* amorphous InGaZnO4, O atom (bonded to 2 In and 2 Zn; 2.69 Å from the defect) at an O vacancy (charge +2; the missing O was bonded to 1 In and 2 Ga; nearest metals Ga at 1.9 Å, Ga at 2.2 Å, In at 2.3 Å, Zn at 2.8 Å and Zn at 2.9 Å): r2SCAN meta-GGA (remark: not checked against measurements; a learned potential made the glass; without the cell's charged background, about 0.2 eV higher per unit of positive charge; with the core hole its sign may differ) ΔE_B(O 1s, initial state) with respect to the pristine-film O average -0.06 eV, O 1s BE shift (initial state only, same atom, defective minus pristine) -0.15 eV